Simulation summary

| crystal | space group | method | remark | heat of formation [eV/atom] | measured |
|---|---|---|---|---|---|
| Zn4SSe3 | P3m1 | LDA | doubtful: it includes the strain energy of another functional's geometry | -0.69 | - |
| Al7Ni16Nd6 | Fm-3m | PBE | - | -0.47 | - |
| MgS | P63mc | SevenNet-0 (machine-learned potential) | - | -1.41 | MgS (Fm-3m): formation enthalpy = -1.83 eV/atom (298 K) |
| Zn5Hg2CdSe8 | Pm | LDA | - | -0.50 | - |
| AlCuSSe | Cc | PBEsol | - | -0.72 | - |
| Cd5ZnS2Se4 | P3m1 | PET-OMat-S (machine-learned potential) | - | -0.63 | - |
| VBiTe4 | P-6m2 | PBE | doubtful: it includes the strain energy of another functional's geometry | -0.02 | - |
| In2AlBSb4 | Cm | r2SCAN | - | 0.08 | - |